r2SCAN meta-GGA run on Ba2NaO10Ta3 (I-4m2) finished: magnetic moment per atom = 0.00 μ_B/atom